First-principles data

compound	symmetry	system	method	remark	result
InP	-	complex of an O-on-P substitution and antisite P on the In sublattice (O_{P}–P_{In}), charge +1, atom: P with 3 P at 2.25 Å, part of the defect	PBEsol ΔSCF on r2SCAN geometries	such values missed their lab check, which had only other elements; one k-point can split like atoms by about 0.3 eV	binding-energy shift of the P 2p photoemission peak from its position in the defect-free material 1.85 eV
zinc-blende GaP	F-43m	Zn on Ga's site, charge -1, atom: P with 3 Ga at 2.34 Å and 1 Zn at 2.35 Å, 2.3 Å from the defect	r2SCAN ΔSCF	such values missed their lab check, which had only other elements; one k-point can split like atoms by about 0.3 eV	binding-energy shift of the P 2p photoemission peak from its position in the defect-free material -0.61 eV; initial-state P 2p binding-energy shift with respect to the pristine crystal -0.65 eV; core-hole screening component of the phosphorus 2p XPS chemical shift vs. the defect-free crystal 0.04 eV
2H-WSe2	-	complex of a P-on-Se substitution and a Re-on-W substitution (P_{Se}–Re_{W}), 2H polytype, at the measured lattice, charge 0, atom: P with 1 Re at 2.42 Å and 2 W at 2.43 Å, part of the defect	r2SCAN ΔSCF	such values missed their lab check, which had only other elements	ΔE_B(P 2p) relative to P_Se (q = -1) 0.65 eV; initial-state P 2p binding-energy shift with respect to the P_Se defect with charge -1 0.65 eV; final-state contribution to the P 2p core-level shift relative to P on the Se site in charge state -1 0.00 eV